DFT results

NaLi2AsO4 (Pmn21)
functional: r2SCAN shifted to the HSE06 gap
n_a(589 nm): 1.62
real part of the refractive index for E ∥ b at 589 nm: 1.63
refractive index n in the crystallographic c direction at λ = 589 nm: 1.63

Na2LiAgSe2 (Ibam)
functional: r2SCAN shifted to the HSE06 gap
n_a(589 nm): 2.58
real part of the refractive index for E ∥ b at 589 nm: 2.48
refractive index n in the crystallographic c direction at λ = 589 nm: 2.54

Sr2ScHO3 (P4/nmm)
functional: r2SCAN shifted to the HSE06 gap
ordinary refractive index at 589 nm: 1.92
refractive index n in the crystallographic c direction at λ = 589 nm: 1.93

BaCuF5 (Imma)
functional: r2SCAN shifted to the HSE06 gap
n_a(589 nm): 1.65
real part of the refractive index for E ∥ b at 589 nm: 1.79
refractive index n in the crystallographic c direction at λ = 589 nm: 1.66

Y2Te3 (R-3)
functional: r2SCAN+rVV10 shifted to the HSE06 gap
ordinary refractive index at 589 nm: 3.45
refractive index n in the crystallographic c direction at λ = 589 nm: 3.60

Cs2AgPuBr6 (P-3m1)
functional: r2SCAN+rVV10 shifted to the HSE06 gap
ordinary refractive index at 589 nm: 1.81
refractive index n in the crystallographic c direction at λ = 589 nm: 1.83

KSr2NpBr8 (P2/m)
functional: r2SCAN+rVV10 shifted to the HSE06 gap
refractive index (589 nm, nearly ⊥ ab plane): 1.70
real part of the refractive index for E ∥ b at 589 nm: 1.72
refractive index at 589 nm in a direction 9° from the a axis: 1.73

Y3Ag3HfSe8 (R-3m)
functional: r2SCAN+rVV10 shifted to the HSE06 gap
ordinary refractive index at 589 nm: 3.08
refractive index n in the crystallographic c direction at λ = 589 nm: 2.90

K3Y2PuS6 (C2/m)
functional: r2SCAN+rVV10 shifted to the HSE06 gap
refractive index (589 nm, nearly ⊥ ab plane): 2.04
refractive index at 589 nm in a direction 4° from the a axis: 2.20
real part of the refractive index for E ∥ b at 589 nm: 2.20

RbKPbBr4 (I4mm)
functional: r2SCAN+rVV10 shifted to the HSE06 gap
ordinary refractive index at 589 nm: 2.04
refractive index n in the crystallographic c direction at λ = 589 nm: 1.89

SrTeSe2 (P1)
functional: r2SCAN+rVV10 shifted to the HSE06 gap
refractive index at 589 nm in a direction 34° from the a axis: 2.06
n (λ = 589 nm, E at 45° to c): 3.20
n(589 nm) at 34° from the b axis: 4.19

SrPbS2 (P4/mmm)
functional: r2SCAN+rVV10 shifted to the HSE06 gap
ordinary refractive index at 589 nm: 3.52
refractive index n in the crystallographic c direction at λ = 589 nm: 3.55

AgGaOS (P21/c)
functional: r2SCAN shifted to the HSE06 gap
n (λ = 589 nm, E at 30° to c): 2.40
real part of the refractive index for E ∥ b at 589 nm: 2.43
refractive index at 589 nm in a direction 38° from the a axis: 2.60

MgCuAs (Pnma)
functional: r2SCAN shifted to the HSE06 gap
n_a(589 nm): 4.83
real part of the refractive index for E ∥ b at 589 nm: 4.31
refractive index n in the crystallographic c direction at λ = 589 nm: 5.02

Sr2SnVO6 (P21/c)
functional: r2SCAN+U shifted to the HSE06 gap
refractive index (589 nm, nearly ⊥ ab plane): 2.10
real part of the refractive index for E ∥ b at 589 nm: 2.13
refractive index at 589 nm in a direction 6° from the a axis: 2.16

LaPaN2Te (I4mm)
functional: r2SCAN shifted to the HSE06 gap+SOC
ordinary refractive index at 589 nm: 3.66
refractive index n in the crystallographic c direction at λ = 589 nm: 3.34

Rb4RuO4 (C2/m)
functional: r2SCAN shifted to the HSE06 gap
refractive index at 589 nm in a direction 33° from the a axis: 1.85
n(589 nm) at 22° from the b axis: 2.17
n (λ = 589 nm, E at 54° to c): 2.23

LaMnFeO5 (Pbam)
functional: r2SCAN+U shifted to the HSE06 gap
n_a(589 nm): 2.26
real part of the refractive index for E ∥ b at 589 nm: 2.49
refractive index n in the crystallographic c direction at λ = 589 nm: 2.37

Ba3Al2Se6 (C2/c)
functional: r2SCAN+rVV10 shifted to the HSE06 gap
refractive index (589 nm, nearly ⊥ ab plane): 2.34
real part of the refractive index for E ∥ b at 589 nm: 2.36
refractive index at 589 nm in a direction 7° from the a axis: 2.41

C18H12N2NiS2 (P21/c)
functional: r2SCAN+rVV10 shifted to the HSE06 gap
n(589 nm) nearly ⊥ bc: 2.25
real part of the refractive index for E ∥ b at 589 nm: 2.44
n (λ = 589 nm, E at 9° to c): 2.75

M-fergusonite DyTaO4
functional: r2SCAN shifted to the HSE06 gap
refractive index at 589 nm in a direction 54° from the a axis: 2.04
real part of the refractive index for E ∥ b at 589 nm: 2.04
n (λ = 589 nm, E at 13° to c): 2.14

ZnH2Cl2 (P42/mmc)
functional: r2SCAN+rVV10 shifted to the HSE06 gap
ordinary refractive index at 589 nm: 1.69
refractive index n in the crystallographic c direction at λ = 589 nm: 1.67

Cu2InAlTe4 (I-42m)
functional: r2SCAN+rVV10 shifted to the HSE06 gap
ordinary refractive index at 589 nm: 3.44
refractive index n in the crystallographic c direction at λ = 589 nm: 3.53

K6Te2Se (Immm)
functional: r2SCAN+rVV10 shifted to the HSE06 gap
n_a(589 nm): 1.96
real part of the refractive index for E ∥ b at 589 nm: 1.97
refractive index n in the crystallographic c direction at λ = 589 nm: 1.97